Computed values

With vdW-DF-cx, we obtain for ZrHgS2 [R-3m] a mean atomic volume of 22.4 Å³ per atom.
With SevenNet-l3i5 (machine-learned potential), we obtain for Pb2CdSnTe4 [P2/m] a bulk modulus B of 40 GPa.
With DFT-HSE06, we obtain for InPd6Te [P4/mmm] a mean atomic volume of 16.2 Å³ per atom.
With HISS, we obtain for Ta8N [P42/mnm] a density of electronic states g(E) within roughly 0.4 eV on either side of the Fermi level of 0.584 states/eV per atom.
With DFT-r2SCAN, we obtain for Ca4As2HBr [R-3m] (R-3m order with 20% unlike pairs) (remark: doubtful: the cell's symmetry or starting geometry may have kept it from a lower structure) an energy per atom referenced to the R-3m-ordered phase with 40% unlike pairs of 249.4 meV atom⁻¹.
With r2SCAN-L, we obtain for ZrNbC [P-3m1] (at 5 GPa) a calculated E_gap of 0.00 eV.
With mTASK, we obtain for MgTiN2 [R-3m] an electron band mass of 0.45 mₑ.
With r2SCAN-L, we obtain for Sc2CoAl4Ge2 [I4/mmm] (-3.6% biaxial strain in the (100) plane) a density of electronic states g(E) within roughly 0.2 eV on either side of the Fermi level of 0.273 states/eV per atom.